Within r2SCAN+rVV10, tBuNH2 adsorbed on bare RuAl(110) (coverage 1.00 × 10¹⁴ cm⁻², molecular state) is found to have a total Bader charge summed over the adsorbate atoms, net of nuclear charge of 0.09 e and a ΔΦ of -1.23 eV.
Within rev-vdW-DF2, the Mo(CH3) adsorbate on Mo(110) is found to have a q_Bader(ads) of -0.22 e, a work-function difference between the surface with and without the adsorbate, one adsorbate per 1.12 nm² of -0.45 eV and a highest harmonic wavenumber of the adsorbate of 2979 cm⁻¹.
the CH3N(CH)CH3 adsorbate on Ru(0001) was studied in rev-vdW-DF2 (remark: some starts fell apart, so it may be short-lived), where its q_Bader(ads) equals -0.32 e, its work-function difference between the surface with and without the adsorbate, one adsorbate per 1.02 nm² equals -0.93 eV and its highest harmonic wavenumber of the adsorbate equals 3021 cm⁻¹.
acetic acid adsorbed on bare hexagonal La2O3(0001) (coverage 0.83 × 10¹⁴ cm⁻², molecular state) was studied in r2SCAN+rVV10 (remark: at best metastable, as a reacted form is lower in r2SCAN+rVV10), where its total Bader charge summed over the adsorbate atoms, net of nuclear charge equals -0.25 e and its vacuum level shift upon adsorption equals 0.08 eV.